First-principles data

Compound; Symmetry; System; Theory; Remark; Result
HfTiIr2; Imma; -; r2SCAN; -; average distance from Hf to its 14 nearest neighbors 2.963 Å
Sc2InGaN4; P3m1; +1.6% uniaxial strain along [0001]; MACE-MPA-0+D3(BJ) (machine-learned potential); -; "total energy per atom referenced to zero strain 1.145 meV/atom; σ (uniaxial, tension positive) 1.659 GPa"
Ac2ClNO; #119; -; PBEsol; -; maximum zone-centre vibrational frequency of the computational cell 575.3 cm^-1
AsBaPt2; #122; -3% strain along [110], no Poisson relaxation; PBEsol; without LO-TO splitting; highest-frequency Γ mode without LO–TO splitting 336 cm^-1
Ga2PSb; R3m; +1.2% biaxial strain in the (0001) plane; MACE-MPA-0 (machine-learned potential); -; "total energy per atom referenced to zero strain 2.590 meV/atom; mean in-plane stress σ_∥ (positive = tensile) 1.364 GPa"
AgSn2; #58; -; PBEsol; -; density of states N(E) averaged over approximately E_F ± 0.2 eV 0.394 states/eV per atom
In3GaBi4; P-43m; -; HSE06; -; computed electronic band gap 0.0 eV
Al3CuNiPt; #156; +2.4% strain along [1-100], no Poisson relaxation; r2SCAN; doubtful; total energy per atom referenced to zero strain 6.094 meV/atom